Crystal & Space group & System & Method & Surface energy [J/m2] \\
\hline
Al$_{3}$Gd$_{2}$ & Fdd2 & (011) surface & r2SCAN meta-GGA & 1.22 \\